Computed values

At the r2SCAN+D3(BJ)-ATM level, a neutral Y monovacancy (next to 6 S) in ordered CsYS1.5Te0.5 (P3m1, trigonal) (32-site supercell, all Δμ = 0 relative to the elemental phases) (remark: doubtful) shows a ΔEf of 10.0 eV.

At the rVV10 level, a neutral Mo monovacancy (site 2 of 3) in Mo3TiSe4Te4 (P3m1, trigonal) (36-site supercell, all Δμ = 0 relative to the elemental phases) shows a ΔEf of 3.3 eV.

According to MACE-MPA-0 (machine-learned potential), a neutral Hf-on-Ni antisite in HfNiGe2 (P4/nmm) (32-atom cell, from the pure elements) has a ΔEf of 1.4 eV.

At the r2SCAN+SOC level, a neutral N vacancy (next to 2 Mo and 3 Zr) in ZrMoN2 (P-6m2) (32-atom cell, from the pure elements) shows a ΔEf of 2.0 eV.

At the r2SCAN+SOC level, neutral antisite Al on the Mo sublattice (8-fold site) in Al2Mo4WTa (R-3m, rhombohedral) (32-site supercell, all Δμ = 0 relative to the elemental phases) (remark: doubtful) shows a ΔEf of -0.7 eV.

According to DFT-LDA, neutral antisite Mo on the Si sublattice (next to 10 Mo) in Mo10Si5P (C2, monoclinic) (32-site supercell, all Δμ = 0 relative to the elemental phases) (remark: doubtful: it includes the strain energy of another functional's geometry) has a ΔEf of 1.7 eV.

According to PET-OMat-S (machine-learned potential), a neutral Ni monovacancy (site 3 of 7) in Ni7CoGe4 (Pm, monoclinic) (24-site supercell, all Δμ = 0 relative to the elemental phases) has a ΔEf of 0.6 eV.

According to DFT (PBEsol), a neutral Pu monovacancy in hexagonal Pu2O3 (O-rich limit, 30-atom supercell) (remark: doubtful) has a ΔEf of -4.5 eV.

At the PBEsol+D3 level, a neutral Li monovacancy in LiF (I4/mmm, tetragonal) (-1.6% biaxial (001) strain, 32-atom supercell, F-rich conditions) shows a ΔEf of 0.9 eV.

According to HSE06 hybrid DFT, neutral antisite Cu on the Pd sublattice (next to 3 Cu, 5 In and 3 Ni) in In2CuNiPd (P3m1, trigonal) (30-site supercell, all Δμ = 0 relative to the elemental phases) (remark: doubtful: it includes the strain energy of another functional's geometry) has a ΔEf of 1.0 eV.

At the DFT (PBEsol) level, a neutral Si vacancy (4-fold site) in HfTiNi2Si2 (R3m) (24-atom cell, from the pure elements) shows a ΔEf of 4.7 eV.

At the r2SCAN meta-GGA level, a neutral Co monovacancy (next to 11 Co and 1 Cu) in CuCo8 (I4/mmm, tetragonal) (Cu-rich limit, 27-atom supercell) shows a ΔEf of 1.7 eV.

According to PET-OMAD-S (machine-learned potential), a neutral Te monovacancy (site 1 of 5) in ordered Cd0.8Zn0.2Te (Cm, monoclinic) (30-site supercell, all Δμ = 0 relative to the elemental phases) has a ΔEf of 2.5 eV.

According to r2SCAN+D3(BJ), neutral antisite Sc on the Zn sublattice (site 1 of 2) in AlZn3Sc4 (R-3m, rhombohedral) (32-site supercell, all Δμ = 0 relative to the elemental phases) has a ΔEf of 2.1 eV.

According to HSE06 hybrid DFT, a neutral W monovacancy in CuRuW2Nb4 (R-3m, rhombohedral) (32-site supercell, all Δμ = 0 relative to the elemental phases) (remark: doubtful: it includes the strain energy of another functional's geometry) has a ΔEf of 1.6 eV.

According to DFT (PBEsol), a neutral Te vacancy (site 1 of 3) in Pb7S3SeTe3 (Cm) (42-atom cell, from the pure elements) has a ΔEf of 1.9 eV.